DFT results

clean ruthenium (0001) surface, reaction Ru(tmm)(CO)3 → C7H5O3Ru* + H* (by C-H scission; Ru(tmm)(CO)3 = tricarbonyl(trimethylenemethane)ruthenium) at a full inhibitor layer of acetone (bound by acetone → C3H5O* + ½ H2; 4.4 per nm²), less one molecule per cell,, 1.57 nm² surface unit cell, gas-phase pressure of 10 Pa by transition-state theory on optB88-vdW//r2SCAN+rVV10 (remark: not checked against measurements; a lower path may exist; an unconfirmed saddle; the inhibitors move aside, over an unknown barrier; with estimated vibrations) => log10 of the first-order rate constant for reaction of the adsorbed species, in s⁻¹, at 250 °C 4.4
clean copper (111) surface, reaction Ru(EtCp)(dmpd) → C14H19Ru* + H* (by C-H scission; Ru(EtCp)(dmpd) = (2,4-dimethylpentadienyl)(ethylcyclopentadienyl)ruthenium) at a full inhibitor layer of 3-hexyne (bound by hexyne → C6H9* + ½ H2; 2.7 per nm²), 1.48 nm² supercell by r2SCAN+rVV10 (remark: not checked against measurements; a product has no bond to the surface, and might desorb; the inhibitors move aside, over an unknown barrier) => energy change of reaction from isolated reactants to adsorbed products 0.62 eV
amorphous SiO2 with 4.1 Si-CH3 per nm², bis(cyclopentadienyl)ruthenium adsorbed, 1.45 nm² cell, gas at 10 Pa by transition-state theory on ωB97M-V//r2SCAN+rVV10 (remark: not checked against measurements; one patch of a glass that a learned potential made; the slab may have a lower form) => log10 of the fractional coverage of physisorbed or chemisorbed intact molecules in equilibrium with the gas at 250 °C, not counting reactions -7.2
a-HfO2 (6.7 OH/nm²), HfCl4 adsorbed on a full inhibitor layer of 1,2-ethanedithiol (bound by ethanedithiol + OH* → C2H5S2* + H2O; 3.3 per nm²), 1.19 nm² surface unit cell, gas-phase pressure of 10 Pa by transition-state theory on HSE06-D3(BJ)//r2SCAN+rVV10 (remark: not checked against measurements; one patch of a glass that a learned potential made; with estimated vibrations) => log10 of the fractional coverage of physisorbed or chemisorbed intact molecules in equilibrium with the gas at 250 °C, not counting reactions -2.0